At the SOGGA11 level, a Tl-on-In substitution (TlIn) (site 2 of 2) in intermetallic Zr₃In [P6₃/mmc] (1 of 8 replaced) shows an average DOS within approximately ±0.4 eV of the Fermi level of 0.971 states/eV per atom.
At the PBEsol level, V₃SnO₈ (vanadium tin oxide) [P2] shows an average DOS within approximately ±0.4 eV of the Fermi level of 0.438 states/eV per atom, a spin polarization P close to the Fermi level of 87.80 % and a maximum spin magnetic moment on a single atom of 0.945 μ_B.